First-principles data

We ran DFT-PBE on BaMgTi2O6 (space group R3m) and found that its formation energy is -2.86 eV per atom.